First-principles data

## orthorhombic N3 Ta2 W1 (Amm2, no. 38)
PBEsol results
bulk elastic modulus: 377 GPa

## rhombohedral ordered InP0.2Sb0.8 (R3m, no. 160)
PBEsol results
bulk elastic modulus: 46 GPa

## hexagonal Ga3 Ti4 (P6/mmm, no. 191)
PBEsol results
bulk elastic modulus: 131 GPa

## tetragonal Ir1 Ni1 W2 (P4/mmm, no. 123)
PET-OMAD-S (machine-learned potential) results
bulk elastic modulus: 295 GPa